r2SCAN meta-GGA gives Zr2Ta4C5 [C2/m] a shear modulus μ of 154 GPa and an E of 385 GPa.
r2SCAN+rVV10 predicts that eta-TiNi3 [P63/mmc] has a shear modulus μ of 111 GPa and an E of 286 GPa.
r2SCAN+rVV10 gives Mg3In4 [Cmmm] a shear modulus μ of 21 GPa and an E of 54 GPa.
r2SCAN+rVV10 gives Co2Sn3Te3 [R-3] a shear modulus μ of 58 GPa and an E of 141 GPa.
r2SCAN meta-GGA predicts that LuTa5C6 [C2/m] has a shear modulus μ of 222 GPa and an E of 535 GPa.
r2SCAN+D4 predicts that NbS2Cl2 [C2/m] has a shear modulus μ of 17 GPa and an E of 42 GPa.
r2SCAN+rVV10 predicts that CaAgCl3 [R3c] has a shear modulus μ of 9 GPa and an E of 25 GPa.
r2SCAN meta-GGA predicts that RbHf7N8 [P-6m2] has a shear modulus μ of 128 GPa and an E of 318 GPa.
r2SCAN+rVV10 predicts that NaSr2Zr2Zn8 [R3m] has a shear modulus μ of 25 GPa and an E of 61 GPa.
r2SCAN+rVV10 predicts that Mg2Al2Si6C7O3 [P-3m1] has a shear modulus μ of 162 GPa and an E of 383 GPa.
r2SCAN meta-GGA predicts that α-ThSi2-type LaSi2 [I41/amd] has a shear modulus μ of 42 GPa and an E of 107 GPa.
r2SCAN meta-GGA gives Fe3Zn3B [Pm] a shear modulus μ of 45 GPa and an E of 118 GPa.
r2SCAN meta-GGA predicts that Sr2ZrTiN4 [P4/nmm] has a shear modulus μ of 53 GPa and an E of 139 GPa.
r2SCAN meta-GGA predicts that YCo4B2C [Cmmm] has a shear modulus μ of 77 GPa and an E of 201 GPa.
r2SCAN meta-GGA gives CeZr5N8 [Pmn21] a shear modulus μ of 85 GPa and an E of 223 GPa.
r2SCAN meta-GGA predicts that Rh2In3Te [Fmm2] has a shear modulus μ of 40 GPa and an E of 106 GPa.
r2SCAN meta-GGA predicts that Y4Zr3N8 [P4_132] has a shear modulus μ of 118 GPa and an E of 288 GPa.
r2SCAN meta-GGA gives Sc2W3O12 [Pbcn] a shear modulus μ of 25 GPa and an E of 61 GPa.
r2SCAN meta-GGA predicts that Ta2MnAl3 [P63/mmc] has a shear modulus μ of 119 GPa and an E of 287 GPa.
r2SCAN meta-GGA predicts that Ca2Ir2Al [Immm] has a shear modulus μ of 44 GPa and an E of 116 GPa.
In the lab, SiC (phase not stated) shows a Young's modulus of 450 GPa (bulk form). In the lab, SiC (α, P63mc) shows a shear modulus of 178 GPa (ceramic, 298 K, sintered). r2SCAN meta-GGA predicts that SiC [I-43d] has a shear modulus μ of 165 GPa and an E of 396 GPa.
r2SCAN meta-GGA predicts that KSrSc6Au8Ge8 [P31m] has a shear modulus μ of 39 GPa and an E of 100 GPa.
r2SCAN meta-GGA gives K2SiO3 [Cmcm] a shear modulus μ of 25 GPa and an E of 64 GPa.
r2SCAN meta-GGA gives CrTiN2 [R-3m] a shear modulus μ of 193 GPa and an E of 472 GPa.